WC predicts that ZrHfCd2O6 (space group P4/mmm, #123) has an atomic volume of 13.6 Å³/atom.

PBEsol predicts that ReWO6 (space group P4/mmm, #123) (under an applied pressure of 12 GPa) has an atomic volume of 13.0 Å³/atom.

PET-OMat-S (machine-learned potential) gives Al2PSb (space group R3m, #160) ((0001) in-plane biaxial strain of -1%) an atomic volume of 24.9 Å³/atom.

PBE predicts that Nb2LuLaO8 (space group C2, #5) has an atomic volume of 13.1 Å³/atom.